## yttrium oxycarbonate(110) surface in C2/c
r²SCAN results
surface energy: 1.15 J/m²

## Zr2MoC3 in P63/mmc, (20-21) surface
r²SCAN results
remark: perhaps lowered by a distortion
surface energy: 2.76 J/m²

## PdGe₂₃N₃₂(10-11) surface in R-3m
r²SCAN results
surface energy: 1.91 J/m²

## AgCdGaTe3 in Cm, (51-2) surface
r2SCAN+rVV10 results
surface energy: 0.38 J/m²

## In₄AlAs₅(130) surface in I-4
r²SCAN results
surface energy: 0.78 J/m²

## BaAg₂SiS₄(101) surface in I-42m
r2SCAN+rVV10 results
surface energy: 0.64 J/m²

## Ac₂HfS₅(011) surface in Pnma
r²SCAN results
surface energy: 0.56 J/m²

## Zr₂SnN₄(210) surface in Fd-3m
r2SCAN+rVV10 results
surface energy: 1.88 J/m²

## X1 phase yttrium orthosilicate(10-1) surface
r²SCAN results
surface energy: 0.88 J/m²

## TlAgMgCdSe₄(110) surface in I-4
r²SCAN results
remark: may be polar
surface energy: 0.42 J/m²

## BaSrSn₂Se₃S(110) surface in P2₁
r²SCAN results
surface energy: 0.31 J/m²

## (CO₂)(TeF₆) in R-3, (21-31) surface
r2SCAN+rVV10 results
surface energy: 0.10 J/m²